Calculated properties

Crystal; Symmetry; System; Functional; Remark; Computed band gap [eV]; experiment
tetragonal tantalum vanadium carbide (Ta2VC3); I4/mmm; +1.5% isotropic strain within the (001) plane; revTPSS; -; 0.00; -
rhombohedral indium aluminum oxide (InAlO3); R32; -; HSE03; -; 4.00; -
monoclinic hafnium zirconium titanium oxide (HfZrTi2O8); Pm; -; GLLB-SC; -; 5.84; -
WTiO4; I-4m2; at 10 GPa; PBEsol; -; 0.00; -
2H-WSe2; P6_3/mmc; +1.2% isotropic strain within the (0001) plane; GW (G₀W₀@PBE); doubtful; 1.58; unstrained WSe2 (2H, P63/mmc): band gap = 1.2 eV (bulk, indirect)
SnPbGe2; R3m; +0.5% uniaxial strain along [0001]; PBE; -; 0.00; -
tetragonal Ag-Al compound Ag3Al5; P4/mmm; +3% isotropic strain within the (001) plane; PBEsol; -; 0.00; -
Li2CuBr3; P-3m1; -; HSE06; -; 3.87; -